According to OFR2, Mo2C (space group Pbcn) has a calculated E_gap of 0.0 eV. Measurements on Mo2C (Pbcn) find a band gap of 0 eV (alpha-Mo2C, orthorhombic, a metal, no gap).
According to HSE06 hybrid DFT, KPb2F5 (space group I4/mmm) has a calculated E_gap of 5.1 eV.